Q: What does transition-state theory on ωB97M-V//r2SCAN+rVV10 give for the etch step CF3I(g) → CF3 (on 1 Hf and 1 O) + I (on 2 Hf) (CF3I breaking its C-I bond) on clean m-HfO2(-111) (A = 1.31 nm² per surface cell) (remark: not checked against measurements)?
A: The log10(rate/s⁻¹) per free site, from the gas at 1 Torr and 25 °C is -25.0, the log10(rate/s⁻¹) per free site, from the gas at 1 Torr and 250 °C is -13.8, the log10(rate/s⁻¹) per free site, from the gas at 1 Torr and 600 °C is -7.6, the log10 k_ads→TS (s⁻¹) at 25 °C, adsorbed state as reactant is -24.7, the log10 k_ads→TS (s⁻¹) at 250 °C, adsorbed state as reactant is -8.6 and the log10 k_ads→TS (s⁻¹) at 600 °C, adsorbed state as reactant is 0.0.

Q: What does harmonic transition-state theory on rev-vdW-DF2 give for the reaction of adsorbed TiF4 with adsorbed AlH2 to give adsorbed AlH2F and adsorbed TiF3 on Al-terminated γ-TiAl(110) (remark: this method missed its lab check on barriers)?
A: The log10 of the forward rate constant in site⁻¹ s⁻¹ at 200 °C and unit coverages is 6.1, the log10 of the forward rate constant in site⁻¹ s⁻¹ at 300 °C and unit coverages is 7.3 and the log10 of the forward rate constant in site⁻¹ s⁻¹ at 400 °C and unit coverages is 8.2.

Task: estimate the ωB97M-V//ωB97X-D3(BJ) result for the gas-phase dissociative ionization e⁻ + TaMeCl4 → TaCl4⁺ + CH3 + 2 e⁻ (remark: not checked against measurements).
Answer: minimum energy thermochemically required for the reaction at 0 K 9.54 eV

Q: What does PBEsol give for Sb substituting for Si at the coincidence interface of C54 TiSi2(001) with Si-terminated 3C-SiC(111) (one solute atom per 0.59 nm², matched at 3:7 surface cells, rotated by 10.7°, SiC strained by 1.6% and 1%, with a the shortest axis and c the longest) (remark: not checked against measurements; an idealized interface, with no sites tried inside the SiC)?
A: The solute segregation energy to the energetically preferred site from a substitutional site in bulk TiSi2 (negative if bound) is -0.05 eV.

Task: estimate the r2SCAN+rVV10//rev-vdW-DF2 result for the reaction COOH* → CO2* + H* on Mo(110) precovered with 10.7 O per nm² (1.12 nm² cell) (remark: not checked against measurements; the layer rearranges into a lower form than its reference; the layer has a lower arrangement that the search missed).
Answer: ΔrE for separately adsorbed species 0.48 eV

Task: estimate the HSE06 on r2SCAN geometries result for an O atom (bonded to 2 Ga and 1 Zn; 3.95 Å from the defect) at interstitial H (charge +1; as a hydroxyl; nearest metals In at 2.6 Å, Zn at 2.6 Å, Ga at 2.7 Å, In at 2.8 Å and Zn at 2.8 Å) in a-InGaZnO4 (low density, 5.24 g/cc) (remark: such values missed their lab check; a learned potential made the glass).
Answer: C_Q(¹⁷O) 5.63 MHz

Task: estimate the transition-state theory on r2SCAN+rVV10 result for the reaction O-H* + MoO2Cl2 → O-MoO2Cl* + HCl at a full inhibitor layer of pinacolborane (bound by HBpin + H* → BC6H12O2* + H2; 2.8 per nm²) on non-crystalline SiO2 with 4.1 surface OH groups per square nanometer (A = 1.45 nm², P = 10 Pa) (remark: not checked against measurements; one patch of a glass that a learned potential made; the reference layer relaxed to a lower form; the slab has a lower form; with estimated vibrations).
Answer: Arrhenius activation energy of the surface reaction starting from the adsorbed state at 400 °C 1.62 eV, base-10 logarithm of the Arrhenius A factor for reaction from the adsorbed precursor state in s⁻¹ at 400 °C 12.4, log10 of the forward rate constant from the adsorbed state (s⁻¹) at 400 °C 0.3, base-10 logarithm of the reverse rate coefficient in s⁻¹ at 400 °C 11.7 and decadic logarithm of the reaction probability per incident molecule at 400 °C -13.8

Q: What does r2SCAN on HSE06 geometries give for Ge on Zr's site in monoclinic ZrO2 (P21/c) (charge -1, spin 1/2, about C1 symmetry, nucleus: Ge with 3 O at 1.84 to 1.87 Å, part of the defect and with the most spin) (remark: this charge is never the stable one; the isotropic part lacks core polarization)?
A: The isotropic component of the germanium-73 hyperfine tensor is -1032 MHz and the ⁷³Ge axial hyperfine parameter b (defined by A∥ = a + 2b) is -15.3 MHz.

Q: What does ωB97M-V//r2SCAN+rVV10 give for the ligand transfer F* + AlCl(CH3)2 → Cl* + AlF(CH3)2, which hands Cl to a top Al atom (originally bonded to 2 O and 2 F) on fluorinated α-Al2O3 (0001) surface with an F coverage of 10.2 nm⁻² (A = 1.37 nm² per surface cell) (remark: not checked against measurements; the starting site has a lower form)?
A: The energy of adsorption before the reaction step (negative if bound) is -1.75 eV, the energy of reaction between the separated reactants and the separated products is -0.04 eV, the energy of the adsorbed products relative to the separated reactants, before desorption is -2.01 eV and the reaction energy of the product desorption step is 1.97 eV.

Q: What does r2SCAN+rVV10//rev-vdW-DF2 give for SiCl2F2 adsorbed on Si-terminated NiSi2(111) (remark: the same calculation in rev-vdW-DF2 missed its lab check)?
A: The E_ads (negative if bound) is -0.35 eV and the formation energy with HF(g), SiH4(g), HCl(g) and H2(g) as reference species is -4.76 eV.

Task: estimate the B3LYP-D4/C-PCM result for SiH(OH)2-NHSiH3 (silicon nitride cluster model) + HF2⁻ in water at the first intermediate of Si-N cleavage (3 further explicit waters, etchant at 1 mol/L, associative path; at this point: adduct).
Answer: Si(central)–N(leaving) bond length 1.760 Å, internuclear separation R(Si–F) of the new bond 1.735 Å and angle between the newly bound group and the leaving group at the reaction center 91 deg

Task: estimate the r2SCAN+rVV10 result for F/monolayer WSe2 (freestanding) (coverage of 0.66 nm⁻²).
Answer: shortest adsorbate–surface F–Se distance 2.01 Å

Q: What does PBEsol on HSE06 geometries give for the (V_N–F_O) defect complex in sinoite (N2OSi2) (charge -1, spin 1/2, about C1 symmetry, nucleus: Si with 1 O at 1.64 Å, 2 N at 1.74 to 1.76 Å and 1 Si at 2.52 Å, 3.6 Å from the atom with the most spin) (remark: the isotropic part lacks core polarization)?
A: The isotropic ²⁹Si hyperfine parameter A_iso is -257 MHz and the anisotropic ²⁹Si hyperfine constant b (A∥ = a + 2b) is -10.2 MHz.

Task: estimate the r2SCAN-D4//ωB97X-D3(BJ) result for dissociative ionization of gas-phase SnFCl2 by electron impact to give SnCl2⁺ + F + 2e⁻ (remark: not checked against measurements).
Answer: minimum energy thermochemically required for the reaction at 0 K 12.87 eV

Q: What does transition-state theory on rev-vdW-DF2//r2SCAN+rVV10 give for the reaction SiH4 → SiH3* + H* (opening one of the surface's Si-Si bonds) on Si(100)-(2×1):Cl with one Cl per dimer atom (A = 1.18 nm², P = 10 Pa) (remark: this method missed its lab check on sticking probabilities; the product can fall back, so it assumes a further step that takes 1 s; with estimated vibrations)?
A: The base-10 logarithm of the per-site net rate in s⁻¹ at 150 °C, assuming no competing reactions is -23.8, the base-10 logarithm of the per-site net rate in s⁻¹ at 250 °C, assuming no competing reactions is -19.0, the base-10 logarithm of the per-site net rate in s⁻¹ at 350 °C, assuming no competing reactions is -17.2 and the base-10 logarithm of the per-site net rate in s⁻¹ at 450 °C, assuming no competing reactions is -16.5.

Task: estimate the rev-vdW-DF2 result for AlH3(N(CH3)3) adsorbed on Al-terminated RuAl(100) precovered with 2.5 acac per nm² (1.61 nm² cell, acac: acetylacetonate).
Answer: shortest Al(adsorbate)–Al(surface) bond length 2.72 Å, shortest Al-Ru distance (adsorbate Al, surface Ru) 2.91 Å, shortest H-Al distance (adsorbate H, surface Al) 1.72 Å, r(Al–N) within the adsorbate 2.18 Å, maximum C-N bond length within the adsorbate 1.49 Å and maximum Al-H bond length within the adsorbate 1.78 Å

Q: What does BEEF-vdW on rev-vdW-DF2 geometries give for an ordered monolayer of the thiol C2H6S (R-SH → RS* + ½ H2, R = ethyl) on bare Co(0001) surface (remark: not checked against measurements; a small difference, which magnifies errors)?
A: The differential reaction energy per molecule from 3.81 to 4.76 molecules/nm² (negative = favorable) is -1.2 eV and the differential reaction energy per molecule from 4.76 to 5.44 molecules/nm² (negative = favorable) is -1.3 eV.

Q: What does r2SCAN+rVV10 give for a single lithium atom on free-standing graphene with a V2(555-777) defect (adsorption minimum, periodically repeated 70-atom sheet)?
A: The φ on the metal-atom side is 4.12 eV.

Task: estimate the r²SCAN result for oxygen vacancy in amorphous In–Ga–Zn–O (In:Ga:Zn = 1:3:2) (168-atom supercell, sample 8) (remark: a learned potential made the glass; not checked against measurements).
Answer: macroscopic migration barrier, highest saddle on the easiest long-range path minus deepest-site energy, q = +2 1.54 eV

Q: What does optB88-vdW//rev-vdW-DF2 give for SiHBr3_ad → SiHBr2_ad + Br_ad on TiSi2(021) (C49 phase, Si termination, axes b > c > a) (remark: not checked against measurements)?
A: The ΔrE for separately adsorbed species is -1.31 eV.

Q: What does a collision-limit estimate on CCSD(T)//PBE0-D3(BJ) give for the gas-phase reaction [PbMe2]2 → 2 PbMe2 (remark: not checked against measurements; at the collision or kT/h limit)?
A: The log10 of an upper bound on the high-pressure rate constant in s⁻¹ at 400 °C is 13.1.

Task: estimate the r2SCAN+rVV10//rev-vdW-DF2 result for Cp adsorbed on Ru(10-11) (remark: the same calculation in rev-vdW-DF2 missed its lab check).
Answer: formation energy ΔEf with respect to gaseous CH4 and H2 3.70 eV

Task: estimate the RPBE result for the (V_Ni–Mn_Ni) defect complex in MnP-type NiSi (Pnma) (ground-state configuration along the migration path) (remark: a rival form or path lies close; not checked against measurements).
Answer: minimum principal component of the elastic dipole tensor (positive = expansive) -7.3 eV, middle principal value of the elastic dipole tensor Pij (positive = expands the crystal) -4.0 eV and maximum eigenvalue of the elastic dipole tensor Pij (positive = expansive) -1.1 eV

Task: estimate the rev-vdW-DF2 result for atomic O on C-precovered Ir(111) (3.9 C/nm²) (lateral cell area: 1.03 nm²) (remark: the search may have missed a lower arrangement of the layer).
Answer: adsorbate net charge from Bader charge analysis -0.74 e, work-function difference between the surface with and without the adsorbate 0.08 eV and highest unscaled harmonic adsorbate frequency ω_max 511 cm^-1